Simulation summary

We ran r²SCAN+rVV10 on one S atom on free-standing graphene with a single C vacancy whose 3 rim atoms are replaced by N (permeation TS) (remark: bonds of the sheet break open) and found that its distance from the sheet's mid-plane is 0.72 Å, its Bader charge of S is 1.17 e, its magnetic moment in the PAW sphere of S is 0.02 μB, its shortest distance from the guest S to the sheet's N is 1.68 Å, its shortest distance from the guest S to the sheet's C is 1.87 Å and its largest displacement of an atom of the sheet is 0.69 Å.
When In adatom on freestanding pristine 1H-WSe$_{2}$ monolayer, biaxially stretched by 2% (TS for passing through the sheet) is calculated with r²SCAN+rVV10, the distance from the sheet's mid-plane is 1.26 Å, the Bader charge of In is 0.78 e, the Hirshfeld moment of In is 0.08 μB, the net spin moment is 1 μB, the shortest In-Se distance is 2.41 Å and the shortest In-W distance is 2.65 Å.
When one Cl atom on free-standing graphene with a single C vacancy whose 3 rim atoms are replaced by N (landing-site geometry) is calculated with r²SCAN+rVV10, the distance from the sheet's mid-plane is 2.16 Å, the Bader charge of Cl is -0.28 e, the magnetic moment in the PAW sphere of Cl is 0.00 μB, the shortest distance from the guest Cl to the sheet's C is 1.92 Å, the largest displacement of an atom of the sheet is 0.55 Å and the net spin moment is 0.00 μB.
When one Sc atom on defect-free freestanding single-layer 1T-HfSe$_{2}$ (at its landing site) is calculated with r²SCAN+rVV10 (remark: this method missed its lab check), the distance from the sheet's mid-plane is 2.61 Å.
When one Zr atom on free-standing monolayer 1T-PtS2 with two S vacancies, one in each face and as close as they can be (where it lands) is calculated with r²SCAN+rVV10 (remark: this method missed its lab check), the distance from the sheet's mid-plane is 1.41 Å.
We ran r²SCAN+rVV10 on one S atom on free-standing monolayer 1H-WSe$_{2}$ with two Se vacancies, one in each face and as close as they can be (landing-site geometry) and found that its distance from the sheet's mid-plane is 1.64 Å, its Bader charge of S is -0.77 e, its magnetic moment in the PAW sphere of S is 0.00 μB, its shortest distance from the guest S to the sheet's W is 2.37 Å, its largest displacement of an atom of the sheet is 0.16 Å and its net spin moment is 0.00 μB.
We ran r²SCAN+rVV10 on one In atom on free-standing monolayer 1H-MoS2 with two S vacancies, one in each face and as close as they can be, at 4% biaxial tension (where it lands) (remark: this method missed its lab check) and found that its distance from the sheet's mid-plane is 2.88 Å.
When Sr single atom + 2 V_Se2 (adjacent columns) in free-standing 1H-MoSe$_{2}$ monolayer (TS for passing through the sheet) is calculated with r²SCAN+rVV10, the distance from the sheet's mid-plane is 0.61 Å, the Bader charge of Sr is 1.41 e, the Hirshfeld moment of Sr is 0.11 μB, the net spin moment is 2 μB, the shortest Sr-Mo distance is 2.97 Å and the shortest Sr-Se distance is 3.07 Å.
We ran r²SCAN+rVV10 on one Cs atom on free-standing monolayer 1H-MoSe2 with a vacancy of one Mo and all its six Se neighbours (where it lands) (remark: this method missed its lab check) and found that its distance from the sheet's mid-plane is 3.02 Å.
When one Se atom on free-standing graphene with a trivacancy (landing-site geometry) is calculated with r²SCAN+rVV10 (remark: bonds of the sheet break open), the distance from the sheet's mid-plane is 0.81 Å, the Bader charge of Se is 0.68 e, the magnetic moment in the PAW sphere of Se is 0.00 μB, the shortest distance from the guest Se to the sheet's C is 1.88 Å, the largest displacement of an atom of the sheet is 0.66 Å and the net spin moment is 0.00 μB.
We ran r²SCAN+rVV10 on one Ne atom on free-standing monolayer h-BN with a 13-atom hole (the three rings about one B) whose 9 rim atoms each carry one H (at the equilibrium physisorption geometry) and found that its distance from the sheet's mid-plane is 0.21 Å, its lateral distance from the defect's centre is 0.04 Å, its Bader charge of Ne is -0.01 e, its shortest distance from the guest Ne to the sheet's H is 2.92 Å, its largest displacement of an atom of the sheet is 0.03 Å and its net spin moment is 0.00 μB.
When single Re atom on freestanding 1H-MoSe$_{2}$ monolayer with an Se divacancy formed by removing the top and bottom Se atoms of one column (at the minimum-energy position) is calculated with r²SCAN+rVV10, the distance from the sheet's mid-plane is 1.31 Å, the Bader charge of Re is -0.16 e, the Hirshfeld moment of Re is 0.43 μB, the net spin moment is 1 μB, the shortest Re-Mo distance is 2.36 Å and the shortest Re-Se distance is 2.79 Å.